DFT results

The recoil ejection of SiCl from the surface of α-cristobalite SiO2(101) with 4.9 single silanols per nm², then modified (added HCl: 0.6 per nm²) (kick along the outward normal to the group SiCl as a whole, which has 3 Si-O bonds to the surface and whose Si lies 3.51 Å below the highest atom, 1.63 nm² cell at 0 K) was studied in DFT-r2SCAN (remark: on a coarse k-mesh that may miss the band edges), where its calculated band gap of the slab (before the kick) equals 6.67 eV.
Within DFT-r2SCAN, the recoil ejection of SiH3 from the surface of Si(111) surface capped with one H per outermost atom and then modified by adding HCl at an areal density of 3.5 nm⁻² (kick along the outward normal to the group SiH3 as a whole, which has 1 Si-Si bond to the surface and whose Si lies 0.89 Å below the highest atom, 1.15 nm² cell at 0 K) (remark: on a coarse k-mesh that may miss the band edges) is found to have a calculated band gap of the slab (before the kick) of 1.58 eV.
Within DFT-r2SCAN, the recoil ejection of MoCl2 from the surface of monolayer of MoS2, then modified (S replaced by Cl: 2.9 per nm²) (kick along the outward normal to the group MoCl2 as a whole with ligands that it shared with its neighbours, which has 4 Mo-S and 4 Cl-Mo bonds to the surface and whose Mo lies 1.90 Å below the highest atom, 1.40 nm² cell at 0 K) (remark: on a coarse k-mesh that may miss the band edges) is found to have a calculated band gap of the slab (before the kick) of 0.36 eV.
The recoil ejection of H from the surface of GaAs(100)-(2×2), ending in As dimers with one H each (kick along the outward normal to the H atom, which has 1 H-As bond to the surface and is outermost, 1.28 nm² cell at 0 K) was studied in DFT-r2SCAN (remark: on a coarse k-mesh that may miss the band edges), where its calculated band gap of the slab (before the kick) equals 1.51 eV.
The recoil ejection of HfF5 from the surface of reconstructed, initially unterminated m-HfO<sub>2</sub>(001) with 2 F substituting for each O (8.5 per nm²) (kick along the outward normal to the group HfF5 as a whole with ligands that it shared with its neighbours, which has 1 Hf-O, 1 Hf-F and 5 F-Hf bonds to the surface and whose Hf lies 1.57 Å below the highest atom, 1.06 nm² cell at 0 K) was studied in DFT-r2SCAN (remark: on a coarse k-mesh that may miss the band edges), where its calculated band gap of the slab (before the kick) equals 4.28 eV.